r2SCAN+rVV10 predicts that the band of the skeletal bend at Ru bonded to C and 9 Ru (mixed with the skeletal bend at CH2 bonded to C and three Ru; antisymmetric Ru-C stretch of CH2 bonded to C and three Ru; one mode per cell) at the reacting site after the step ZnEt2 → ZnEt* + Et* on bare Ru(0001) (1.0 nm² cell) (remark: the product may have lower forms) has a share of the named motion in the band of 38 %. LC-ωPBE-D3(BJ)/SMD//B3LYP-D4 predicts that OH⁻ attack on SiH(OH)2-H in water leading to Si–H cleavage (extra explicit waters: 3, etchant: 1 M, mechanism: associative) (remark: this method missed its lab check) has a Gibbs energy barrier at 25 °C (largest rise from the reactants or any minimum reached first) of 48.4 kJ/mol and a log10 of the Eyring rate per bond in s⁻¹ (25 °C, 1 mol/L of etchant) of 4.3. r2SCAN+rVV10//rev-vdW-DF2 gives the reaction HCOOH* → HCOO* + H* on Ir(111) precovered with 2.5 Me-amd per nm² (1.61 nm² cell, Me-amd: N,N'-dimethylacetamidinate) (remark: not checked against measurements) a reaction energy (each species adsorbed separately) of -0.78 eV. rev-vdW-DF2//r2SCAN+rVV10 predicts that the etch step *YF2 + *O + HF(g) + H2O(g) → *YF2-F + *O-H + H2O(g) (HF splitting its H-F bond over YF2 and O, with H2O as the proton's relay) on bixbyite Y2O3(111) fluorinated to 9.3 F nm⁻² (initial-state d(Y–O) = 2.20, 2.22, 2.28, 2.33 Å, d(Y–F) = 2.29, 2.38 Å, 1.94 nm² surface cell) (remark: not checked against measurements; no saddle was found; the barrier from the intact adsorbed state is unknown; the surface has many forms, and lower ones may exist) has an overall barrier (largest rise from any state to a later one, desorption included) of 0.56 eV. transition-state theory with Eckart tunneling on ωB97M-V//ωB97X-D3(BJ) gives the oxidative addition reaction RhCl(CO)2 + HBr → RhHBrCl(CO)2 in the gas phase (remark: this method missed its lab check on rates; overstated, as the saddle lies below the reactants; may be far slower at low pressure) a log10 of the reaction probability per collision (100 °C, high-pressure limit) of -0.4, a log10 of the reaction probability per collision (200 °C, high-pressure limit) of -1.0, a log10 of the reaction probability per collision (300 °C, high-pressure limit) of -1.5 and a log10 of the reaction probability per collision (400 °C, high-pressure limit) of -1.8. PBEsol on HSE06 geometries gives a manganese atom occupying a titanium lattice site in antiferrodistortive SrTiO3 (charge -1, spin 2, about C1 symmetry, nucleus: O with 1 Ti at 1.83 Å, 1 Mn at 2.09 Å and 4 Sr at 2.65 to 2.82 Å, 2.09 Å from the atom with the most spin, mean of 2 alike) (remark: some of the distortion may be the host's own) an isotropic ¹⁷O hyperfine coupling a of -16.5 MHz, an axial ¹⁷O hyperfine coupling b (A∥ = a + 2b) of -1.87 MHz, a quadrupole coupling eQVzz/h of ¹⁷O of -0.41 MHz and a net spin on the atom (in its Voronoi cell) of 0.072 electrons. ωB97M-V//ωB97X-D3(BJ) gives the gas-phase ligand exchange Cp2WH2 + TiCl4 → Cp2W(H)Cl + TiHCl3 (remark: not checked against measurements; the saddle lies below the separated products) an activation enthalpy at 298 K (from separated reactants, singlet path) of 85.0 kJ/mol. transition-state theory on rev-vdW-DF2//r2SCAN+rVV10 gives the etch step (*O)3SiCl + Cl2(g) → (*O)2SiCl2 + *OCl (Cl2 breaking the Si-O back bond) on α-cristobalite SiO2(101) surface with a coverage of 4.9 Cl/nm² (1.63 nm² surface cell) (remark: r2SCAN+rVV10 missed its lab check on barriers; a lower path may exist) a log10 of the rate of crossing the barrier in s⁻¹ (from the gas at 1 Torr, per free site, 25 °C) of -41.2, a log10 of the rate of crossing the barrier in s⁻¹ (from the gas at 1 Torr, per free site, 250 °C) of -22.8, a log10 of the rate of crossing the barrier in s⁻¹ (from the gas at 1 Torr, per free site, 600 °C) of -12.8, a log10 of the rate constant of crossing the barrier in s⁻¹ (from the adsorbed state, 25 °C) of -35.3, a log10 of the rate constant of crossing the barrier in s⁻¹ (from the adsorbed state, 250 °C) of -15.4 and a log10 of the rate constant of crossing the barrier in s⁻¹ (from the adsorbed state, 600 °C) of -4.8.